At the r2SCAN meta-GGA level, the 24 In atoms in a-In–Ga–Zn–O with cation ratio In:Ga:Zn = 2:1:3 (defect-free, quenched sample 6) (remark: not checked against measurements; a learned potential made the glass) shows an initial-state In 1s core-electron binding energy (CEBE) relative to the mean of all In atoms, averaged across the 7 with bonds to 5 O of 0.15 eV and an initial-state In 1s core-electron binding energy (CEBE) relative to the mean of all In atoms, averaged across the 16 with bonds to 6 O of -0.10 eV.

At the r2SCAN meta-GGA level, the 42 In atoms in a-In–Ga–Zn–O with cation ratio In:Ga:Zn = 3:1:1 (defect-free, quenched sample 7) (remark: not checked against measurements; a learned potential made the glass) shows an initial-state In 1s core-electron binding energy (CEBE) relative to the mean of all In atoms, averaged across the 16 with bonds to 5 O of 0.09 eV and an initial-state In 1s core-electron binding energy (CEBE) relative to the mean of all In atoms, averaged across the 24 with bonds to 6 O of -0.09 eV.

At the r2SCAN meta-GGA level, the 12 In atoms in amorphous In-Ga oxide (In:Ga = 1:5) (defect-free, quenched sample 8) (remark: not checked against measurements; a learned potential made the glass) shows an initial-state In 1s core-electron binding energy (CEBE) relative to the mean of all In atoms, averaged across the 5 with bonds to 5 O of 0.12 eV and an initial-state In 1s core-electron binding energy (CEBE) relative to the mean of all In atoms, averaged across the 6 with bonds to 6 O of -0.16 eV.